Formula  Case  Theory  Remark  Result
α-cristobalite SiO2(101) with 4.9 single silanols per nm²  band of the O-H stretch of hydrogen-bonded OH bonded to Si (the lower in wavenumber of 2 such; one mode per cell) at the reacting site after the step Hf-O-H* + InMe3 → Hf-O-InMe2* + CH4 (earlier: HfCl4 binds at O-H and loses Cl as HCl, then H2O replaces the grafted group's Cl with OH, releasing HCl (three times)), 1.6 nm² cell  r2SCAN+rVV10  not checked against measurements; the product may have lower forms  IIR per cell (E ⊥ surface) 420 km/mol
Ru(0001) + 1/4 ML O (hcp hollows, 2×2)  band of the umbrella of CH3 bonded to Ru (one mode per cell) at the reacting site after the step InMe3 → InMe2* + Me*, lateral cell size 1.0 nm²  rev-vdW-DF2  not checked against measurements; the product may have lower forms  IIR per cell (E ⊥ surface) 1.5 km/mol
hydroxylated hexagonal La2O3(0001), with 10.0 OH per nm²  band of the O-H stretch of hydrogen-bonded OH bonded to two La (one mode per cell) at the reacting site before the step O-H* + MoO2Cl2 → O-MoO2Cl* + HCl, 1.2 nm² cell  DFT (PBEsol)  not checked against measurements; one of several forms of this termination; rough, from few k-points  total in-plane IR intensity per cell (both components added) 420 km/mol
hydroxylated monoclinic HfO₂(1̄11) with terminal and bridging OH densities of 2.3 and 2.3 nm⁻² respectively  band of the bend of OH bonded to two Hf (mixed with the bend of CH bonded to two C and Hf; one mode per cell) at the reacting site after the step O-H* + HfCp2Cl2 → O-Hf(C5H5)2Cl* + HCl, lateral cell size 1.3 nm²  DFT (PBEsol)  not checked against measurements; the product may have lower forms  IIR per cell (E ⊥ surface) 2.4 km/mol
hydroxylated α-Al2O3(0001), with 15.3 bridging OH per nm²  band of the O-H stretch of hydrogen-bonded OH bonded to two Al and Hf (2 modes per cell) at the reacting site after the step O-H* + HfBr4 → O-HfBr3* + HBr, 1.4 nm² cell  rev-vdW-DF2  not checked against measurements; the product may have lower forms  IIR per cell (E ⊥ surface) 13 km/mol
amorphous InGaZnO4 with 6.9 OH per nm²  band of the O-H stretch of OH bonded to two Zn (one mode per cell) at the reacting site after the step O-H* + O-AlMe2* → (O)2AlMe* + CH4 (earlier: AlMe3 monomer binds at O-H and loses Me as CH4), 1.2 nm² cell  DFT (PBEsol)  not checked against measurements; one small patch, and a learned potential made the glass; another conformer than in r2SCAN+rVV10; the product may have lower forms; rough, from few k-points  total in-plane IR intensity per cell (both components added) 97 km/mol
Si(100)-(2×1), with one H on each dimer atom  band of the antisymmetric C-H stretch of CH2 bonded to C and Si (mixed with the antisymmetric C-H stretch of CH2 bonded to two C; one mode per cell) at the reacting site after the step Si-H* + Si(nPr)(OMe)3 → Si-Si(nPr)(OMe)2* + MeOH, 1.2 nm² cell  r2SCAN+rVV10  not checked against measurements; the product may have lower forms  IIR per cell (E ⊥ surface) 5.4 km/mol
β-Si₃N₄(0001) (NH₂: 6.0 nm⁻², NH: 6.0 nm⁻²)  band of the wag of NH2 bonded to Hf and Si (the 3rd highest in wavenumber of 3 such; one mode per cell) at the reacting site before the step N-H* + N-HfCl3* → (N)2HfCl2* + HCl (earlier: HfCl4 binds at N-H and loses Cl as HCl), lateral cell size 1.5 nm²  DFT (PBEsol)  not checked against measurements; less sure, as it couples to atoms that were held; rough, from few k-points  total in-plane IR intensity per cell (both components added) 150 km/mol
germanium (100)-(2×1) surface with one SH group and one hydrogen atom per dimer and the groups lined up on one side of the row  band of the bend of GeH bonded to three Ge (8 modes per cell) at the reacting site before the step S-H* + HfCl4 → S-HfCl3* + HCl, lateral cell size 1.3 nm²  r2SCAN+rVV10  not checked against measurements  IIR per cell (E ⊥ surface) 1.5 km/mol
Mo(110)-(2×1)-O with O in threefold hollows at half-monolayer coverage  band of the symmetric Mo-S stretch of SH bonded to three Mo (one mode per cell) at the reacting site after the step H2S → SH* + H* (H2S dissociates at a bond to H), lateral cell size 1.1 nm²  rev-vdW-DF2  not checked against measurements; the product may have lower forms  IIR per cell (E ⊥ surface) 1.1 km/mol